DFT results

- Ho5Ni2In4 [Pbam]: r2SCAN meta-GGA bulk resistivity times mean free path along the axis where the product is largest 49.5 ×10⁻¹⁶ Ω m²
- Cs5AtBr4 [Immm]: HSE06 hybrid DFT computed electronic band gap 4.51 eV